Calculated properties

We ran r2SCAN on TiAl3-type VPt₃ and found that its calculated bandgap is 0.00 eV. When KZnAs (space group P63/mmc) is calculated with PET-OMAD-S (machine-learned potential), the incompressibility is 36 GPa. We ran revPBE on rocksalt NaF (at 3 GPa) (remark: doubtful) and found that its directional harmonic mean hole mass ⟨1/m_h*⟩⁻¹ is 2.626 m_0. We ran r2SCAN on Al₂Cu (space group P-3m1, No. 164) and found that its length of lattice vector a is 2.819 Å, its unit-cell parameter c is 6.204 Å, its mass density is 4.571 g/cm3 and its mean nearest-neighbour distance is 2.556 Å. Experiment gives Al2Cu (C16, I4/mcm) a density of 4.357 g/cm³.